Ti2MoAu in Fm-3m, (110) surface, 6.7 Å film by hybrid DFT (HSE06) → electronic density of states near the Fermi level (within about 0.2 eV) 0.682 states/eV per atom
TiMnSb (titanium manganese antimonide) in Pnma, (0 1 0) facet, 3.8 Å thick layer by DFT (LDA) (remark: doubtful) → electronic density of states near the Fermi level (within about 0.2 eV) 0.800 states/eV per atom, spin polarisation in the vicinity of the Fermi level -85.79 %, highest spin moment of any atom 3.824 Bohr magnetons
Sc6SiS5 in C2/m, (0 1 0) facet, 16.5 Å thick layer by DFT (r2SCAN) → electronic density of states near the Fermi level (within about 0.2 eV) 0.491 states/eV per atom
1T''-VTe2 by r²SCAN+D3(BJ) → electronic density of states near the Fermi level (within about 0.2 eV) 0.562 states/eV per atom, spin polarisation in the vicinity of the Fermi level 55.78 %, highest spin moment of any atom 1.851 Bohr magnetons
Ni3Sn2Sb2 (nickel tin antimonide) in Cm, (0 1 0) facet, 6.0 Å thick layer by hybrid DFT (HSE06) → electronic density of states near the Fermi level (within about 0.2 eV) 0.398 states/eV per atom
Ca3RhIn3Ge2 (calcium rhodium indium germanide) in P-62m by SOGGA → electronic density of states near the Fermi level (within about 0.2 eV) 0.615 states/eV per atom
ScPd4As2 in P42/mnm, (001) surface, 6.0 Å film by DFT (LDA) → electronic density of states near the Fermi level (within about 0.2 eV) 0.656 states/eV per atom
intermetallic LaYNi4Sn2 in P-6m2, (11-20) facet, 4.3 Å thick layer by DFT (r2SCAN) → electronic density of states near the Fermi level (within about 0.2 eV) 0.567 states/eV per atom
Ba2TaS2Se2 in I4/mmm, (100) surface, 11.9 Å film by v2-sregTM → electronic density of states near the Fermi level (within about 0.2 eV) 0.449 states/eV per atom
AlHf4C2Te in P-6m2 by r²SCAN+SOC → electronic density of states near the Fermi level (within about 0.2 eV) 0.186 states/eV per atom
NiAlP (nickel aluminum phosphide), thin (110)-oriented layer, ≈12-Å-thick layer with the outermost Al substituted by Tl, indices in the ordered crystal's lattice basis by SOGGA → electronic density of states near the Fermi level (within about 0.2 eV) 0.408 states/eV per atom
CaPtGe in Imm2 by DFT-PBEsol → electronic density of states near the Fermi level (within about 0.2 eV) 0.368 states/eV per atom, isotropic shear modulus μ (Hill approximation) 42.87 GPa, E_Hill 112.4 GPa, Voigt-Reuss-Hill Poisson ratio ν_VRH 0.311, polycrystalline P-wave velocity 4.211 km s⁻¹, shear sound speed (polycrystalline) 2.206 km s⁻¹